1. clean Si-Co-Si trilayer-terminated CoSi2(111), N atom (bonded to 2 C and Ta; N-C 1.45 to 1.46 Å, N-Ta 1.98 Å) of intact adsorbed Ta(NMe2)5, adsorption density 0.91 nm⁻²: PBEsol ΔSCF on r2SCAN+rVV10 geometries (remark: not checked against measurements; at best metastable, as a reacted form is lower; the hole is probably overscreened in this small cell; a charge-transfer final state, so the main line may lie higher) core-level N 1s binding-energy shift (relative to N bonded to 2 C and Ta in gaseous Ta(NMe2)5, 1.45, 1.45 and 1.98 Å from its heavy neighbours, after adding the adsorbate-free surface's work function) 1.03 eV
2. CH2C(ads) → CH2(ads) + C(ads) on mixed-terminated (Co/Si) CoSi(100): RPBE//rev-vdW-DF2 (remark: not checked against measurements; the surface itself rearranges) energy of reaction with all species adsorbed separately 1.17 eV